Calculations on a surface Zn atom (bonded to O and 2 F, and to O of the adsorbate; 0.3 Å below the adsorbate-free surface's top heavy atom) beside intact adsorbed hexafluoroacetylacetone (enol) on wurtzite ZnO(10-10) fluorinated to 11.9 F/nm² (θ = 0.75 nm⁻²) with r²SCAN+rVV10 (remark: the surface is metastable, as it has a lower form; at best metastable, as a reacted form is lower; a bond of the surface opens) yield a bond length d(Zn-O) of 1.88 angstrom, a distance from Zn to its nearest bonded F neighbour of 1.91 angstrom, a maximum Zn–F bond length of 1.92 angstrom and a Zn(surface)-O(adsorbate) bond distance of 2.04 angstrom.